First-principles data

HSE gives monoclinic Mg$_{2}$CdTeSe$_{2}$ (#4) a calculated E$_{gap}$ of 2.76 eV.